Simulation summary

Calculations on CaCu2SiSe3Te [Cm] with HSE06 yield a lattice parameter along the a axis of 8.567 angstrom, a length of lattice vector b of 8.961 angstrom, a lattice parameter c of 6.508 angstrom, a volumetric mass density of 4.711 g/cm3, a mean nearest-neighbor separation of 2.421 angstrom and an average distance between Ca and its 4 nearest neighbours of 2.954 angstrom.
Calculations on Mg₃La₃IrPd₂(101̄0) surface [P6̄2m] (19.4 Å thick) with PBEsol yield a surface energy of 1.0 J/m².
Calculations on TaFe₂Pt(100) surface [I4̄m2] (7.4 Å thick) with optB88-vdW yield a net magnetization of 1.0 Bohr magnetons per atom.
With LAK, we obtain for LaNbO4 [I41/a] (remark: doubtful: it includes the strain energy of another functional's geometry) an enthalpy of formation of -3.6 eV per atom.
With TM, we obtain for the neutral Nᵢ defect in SrRh₂Ga₂ [I4/mmm] (25-atom host supercell) a density of states within about 0.4 eV of the Fermi energy of 0.266 states/eV per atom.
With r²SCAN, we obtain for the Al_Zn defect in BaZnSn [P6₃/mmc] (1/8 substitution) a lattice parameter along the a axis of 4.674 angstrom, a lattice parameter c of 10.10 angstrom, an average bond length at the dopant site (3 nearest neighbors) of 2.725 angstrom and a volume change per atom of 0.425 %.
With HSE06, we obtain for the F_O defect (3-fold site) in Hf₃TiO₈ [P4̄3m] (1/16 substitution) a theoretical width of the largest electronic gap close to EF of 4.275 eV, a theoretical HOMO-LUMO gap of 0.203 eV, a cell spin magnetic moment of 1 μB and a highest spin moment of any atom of 0.816 μB.
With mBEEF, we obtain for BaCa2Mg2Sn2 [R-3m] a density of states within about 0.2 eV of the Fermi energy of 0.208 states/eV per atom.
Calculations on V₄W₃Cr(110) surface [P4/mmm] (8.5 Å thick) with HISS yield a theoretical Eg of 0.0 eV.
With HSEsol+SOC, we obtain for Zr₂NiCu(010) surface [P2₁/m] (8.3 Å thick) a density of states within about 0.2 eV of the Fermi energy of 0.634 states/eV per atom.
With r²SCAN+SOC, we obtain for TaMoN₂(112̄0) surface [P6̄m2] (5.7 Å thick) a WF of 3.7 eV.
With PBEsol, we obtain for TaNb₂WC₄(112̄0) surface [R3m] (7.8 Å thick) a surface energy of 3.3 J/m².
With LDA, we obtain for the (100) surface of ScRhAu2 [I4/mmm] (3.9 Å film) a WF of 4.6 eV.
With HSE06, we obtain for the F_O defect (site 1 of 8) in HfNb₂TiO₈ [Pm] (1/16 substitution) a ΔE_sub of 1.0 eV.
With LDA, we obtain for Sr₂NiO₃Cl(100) surface [P4/nmm] (7.6 Å thick) a WF of 4.7 eV.
With PET-MAD-S 1.6 (machine-learned potential), we obtain for the Ta_Cu defect in Cu₃Sn [P6₃/mmc] (1/18 substitution) a ΔE_sub of 1.0 eV.
With r²SCAN, we obtain for the Se_P defect in CrNi₅P [P4/mmm] (1/4 substitution) a lattice parameter along the a axis of 3.590 angstrom, a lattice parameter c of 6.263 angstrom, an average bond length at the dopant site (8 nearest neighbors) of 2.298 angstrom and a volume change per atom of 1.888 %.
With r²SCAN, we obtain for Sc₄Ni₃PtPd₄Zn₂Cd₂ [Fmm2] an average distance between Ni and its 12 nearest neighbours of 2.813 angstrom.
With PBEsol, we obtain for the Si_C defect (site 2 of 4) in Hf₅Ti₂C₇ [C2/m] (1/21 substitution) a density of states within about 0.4 eV of the Fermi energy of 0.177 states/eV per atom.
Calculations on HfTa₂TiSe₈ [Cm] with rVV10 yield an enthalpy of formation of -0.9 eV per atom.
Calculations on YFeF₆(001) surface [Fm3̄m] (8.2 Å thick) with HISS yield a highest spin moment of any atom of 4.175 μB.
With TASK, we obtain for CaC₄O₄(110) surface [I4₁/amd] (4.9 Å thick) an EA of 2.6 eV.
With r²SCAN, we obtain for the Lu_Ca defect in CaV₂O₅ [P2₁/m] (1/4 substitution) (remark: doubtful) a cell spin magnetic moment of 0.003 μB and a highest spin moment of any atom of 0.967 μB.
With HSE06, we obtain for the neutral v_Cl defect (site 1 of 2) in K₂TlSbCl₆ [R3] (30-atom cell, μi = μi(pure element)) (remark: doubtful: it includes the strain energy of another functional's geometry) a defect formation energy of 2.6 eV.
With vdW-DF-cx, we obtain for the neutral Y_Ba defect (site 1 of 2) in Ba₃Y₂MoO₉ [P3̄m1] (30-atom cell, μi = μi(pure element)) (remark: doubtful: it includes the strain energy of another functional's geometry) a defect formation energy of 2.0 eV.
With r²SCAN-L, we obtain for the N_B defect in Cr₂NiB₂ [P4/mbm] (1/16 substitution) a density of states within about 0.4 eV of the Fermi energy of 0.775 states/eV per atom.
Calculations on the S_F defect (site 1 of 2) in Cd₄OF₆ [P4₂/nmc] (1/24 substitution) with LDA yield a cell spin magnetic moment of 1 μB and a highest spin moment of any atom of 0.649 μB.
With r²SCAN, we obtain for PdNiIn₃(101̄0) surface [P3̄m1] (11.5 Å thick) a mean nearest-neighbor separation of 2.625 angstrom, a slab thickness between the outermost nuclei of 10.40 angstrom and a shortest interatomic distance d_min of 2.496 angstrom.
Calculations on Sr4Ni2Pt6Si7Ge [I-42m] with MACE-MPA-0 (machine-learned potential) yield a V/N of 18 Å3/atom.
Calculations on SrPtZn(112̄0) surface [P6₃/mmc] (6.5 Å thick) with r²SCAN (remark: doubtful) yield a density of states within about 0.2 eV of the Fermi energy of 0.418 states/eV per atom.
With PBEsol, we obtain for the (10-10) surface of Ru5Ir [P-62m] (8.1 Å film) a WF of 4.5 eV.
With HSE06, we obtain for Mg2Co3O8 [C2/m] a theoretical Eg of 1.4 eV.